Calculated properties

1. amorphous Ga-Zn oxide (Ga:Zn = 1:2), Zn atom (bonded to 4 O; 3.96 Å from the defect) at an O vacancy (charge +2; the missing O was bonded to 1 Ga and 3 Zn; nearest metals Ga at 2.1 Å, Zn at 2.3 Å, Zn at 2.4 Å, Zn at 2.5 Å and Zn at 3.2 Å): LAK on r2SCAN geometries (remark: such values missed their lab check; a learned potential made the glass) zinc-67 quadrupolar coupling C_Q -12.8 MHz